Calculated properties

[scalar-relativistic PBE0] isolated system of one neutral magnesium atom and one neutral tungsten atom, lowest electronic state found, spin-unrestricted (remark: unlike r2SCAN's): Nα − Nβ at R = 0.5 Å = 2